First-principles data

1. amorphous Al37Si37Hf26 oxide: r2SCAN+rVV10 (remark: a learned potential made the glass) density 4.545 g/cm3, Young's modulus 109.540 GPa, mean coordination of the cations 4.744, average distance between bonded atoms 1.847 Å, energy of formation from the elements -3.220 eV/atom